Calculated properties

Formula & Space group & Case & Theory & Remark & Result \\
\hline
(11$\bar{2}$0) HgCs$_4$P$_2$ surface & #166 & 15.3 Å film & GGA-PBEsol & - & computed smallest direct gap 0.632 eV \\
HfRhZn2 & Cmm2 & - & HSE & - & volume 16.1 Å³/atom \\
In5Ga3Te8 & I4/mmm & neutral In-on-Te antisite (next to 1 Ga and 5 In), 32-atom cell, from the pure elements & r2SCAN+D3(BJ) & doubtful: it includes the strain energy of another functional's geometry & defect formation energy 1.00 eV \\
Ir$_2$Ti & #62 & - & LDA & - & density of states within about 0.4 eV of the Fermi level 0.651 states/eV per atom \\
Ni$_3$RuSi$_4$ & #146 & neutral interstitial O, 32-atom cell, from the pure elements & HSE & doubtful: it includes the strain energy of another functional's geometry & defect formation energy -0.54 eV \\
GaNiFeNb & #119 & - & r²SCAN & - & lattice constant a 3.879 Å; lattice constant c 6.857 Å \\
Ga$_4$BAs$_3$Sb$_2$ & #160 & neutral B antisite on the Ga site (site 1 of 4), 40-atom cell, from the pure elements & LDA & doubtful: it includes the strain energy of another functional's geometry & defect formation energy 2.06 eV \\
Pd$_4$Pt$_6$Si$_5$ & #5 & Pt-site Ni (site 5 of 6), 1 in 12 & r²SCAN & - & lattice constant a 5.582 Å; lattice constant b 29.33 Å; lattice constant c 3.946 Å; mean distance from the doped site to its 4 nearest neighbours 2.382 Å; change in volume per atom -1.004 % \\
PdNi7 & R-3m & (11-20) surface, 6.3 Å film & GGA-PBEsol & - & work function 4.68 eV \\
YCaS$_2$ & #194 & Ca-site Sr, 1 in 8 & r²SCAN & - & density of states within about 0.4 eV of the Fermi level 0.341 states/eV per atom \\
Lu2MoO6 & I-42m & (101) surface, 3.9 Å film & HISS & - & computed smallest direct gap 5.907 eV \\
Ga$_6$InP$_3$NSb$_3$ & #8 & - & r²SCAN & - & mean distance from P to its 4 nearest neighbours 2.426 Å; mean distance from N to its 4 nearest neighbours 2.096 Å \\
CuBa$_2$O$_4$ & #139 & neutral O vacancy (next to 1 Cu), 35-atom cell & GGA-PBEsol & doubtful: the average over energy may be far from the value at the Fermi level itself, and can even change the other way & density of states within about 0.4 eV of the Fermi level 0.426 states/eV per atom \\
SnSc$_6$GeS$_4$ & #12 & - & GGA-PBEsol & - & volume 18.6 Å³/atom \\
InCs$_2$F$_5$ & #123 & Cs-site Rb, 1 in 8 & HSE & - & computed widest gap near the Fermi level 7.028 eV; computed gap between filled and empty levels 7.028 eV \\
BeHgS2 & R3m & (11-20) surface, 5.6 Å film & r²SCAN & - & electron affinity 4.11 eV \\
Pt$_3$Pd$_3$Cr$_2$ & #69 & - & r²SCAN & - & energy of formation -0.25 eV/atom \\
fluorite-type purple gold & - & Al-site Bi, 1 in 32 & r2SCAN+SOC & doubtful & substitution energy 2.05 eV \\
Pb5SnS2Te4 & Pm & neutral Pb-on-Te antisite (site 3 of 4), 24-atom cell & optB88-vdW & doubtful: the moment doesn't fit the electron count, so bands are partly filled on this k-mesh & net spin moment of the cell 1.281 μB; largest spin moment on one atom 0.364 μB \\
Ga7AlTe3Se5 & P3m1 & Br substituting for Se (site 2 of 5), 1 in 15 & LDA & doubtful & net spin moment of the cell 0.000 μB; largest spin moment on one atom 0.000 μB \\
(010) Sc$_6$Se$_5$S surface & #12 & 17.1 Å film & r2SCAN+D3(BJ) & - & work function 2.99 eV \\
GaCoCuO$_4$ & #74 & Co-site Rh, 1 in 4 & r2SCAN+rVV10 & not the ground state & density of states within about 0.4 eV of the Fermi level 0.377 states/eV per atom; spin polarisation near the Fermi level -43.28 %; net spin moment of the cell 19.84 μB; largest spin moment on one atom 2.775 μB \\
(100) CoYSb$_2$ surface & #129 & 8.5 Å film & optB88-vdW & - & net moment 0.09 μB/atom \\
Sc4Co3Ga & P4/mmm & Zn substituting for Ga, 1 in 4 & r²SCAN & - & density of states within about 0.4 eV of the Fermi level 0.462 states/eV per atom; spin polarisation near the Fermi level 11.16 %; largest spin moment on one atom 1.284 μB \\